SrGa2O4 [P21/c], electrons | DFT-HSE06 | maximum power factor divided by relaxation time at 300 K: 2.5 ×10¹⁰ W/(m K² s) | maximum power factor divided by relaxation time at 600 K: 7.0 ×10¹⁰ W/(m K² s) | maximum power factor divided by relaxation time at 900 K: 13 ×10¹⁰ W/(m K² s)
Ca2ZrIr3 [P63/mmc] | DFT-r2SCAN | highest phonon energy ħω_max: 32 meV
2H-MoS2 [P63/mmc], Mo 3d5/2 core level | DFT-HSE06 | core-level-to-VBM binding energy difference: 227.59 eV
LiHoGe [P-62m] | r2SCAN + SOC (remark: The undoped crystal's own electrons and holes change the coefficient by 10 μV/K or more up to 10²⁰ per cm³ at 300 K, up to 10²⁰ at 600 K and up to 10²¹ at 900 K, and the second set's often at heavier doping and lower temperature too. Those values, of which some even have their sign reversed, hang on the overlap, and on giving electrons and holes the same relaxation time. r2SCAN can close a real gap. In the DFT code and without spin-orbit coupling, HSE06 gives these bands no gap) | conductivity-to-relaxation-time ratio (undoped, a direction, 300 K): 6.3 ×10¹⁸ per Ω m s | conductivity-to-relaxation-time ratio (undoped, a direction, 600 K): 8.2 ×10¹⁸ per Ω m s | conductivity-to-relaxation-time ratio (undoped, a direction, 900 K): 10 ×10¹⁸ per Ω m s | intrinsic electrical conductivity in the c direction divided by the relaxation time at 300 K: 26 ×10¹⁸ per Ω m s | intrinsic electrical conductivity in the c direction divided by the relaxation time at 600 K: 38 ×10¹⁸ per Ω m s | intrinsic electrical conductivity in the c direction divided by the relaxation time at 900 K: 50 ×10¹⁸ per Ω m s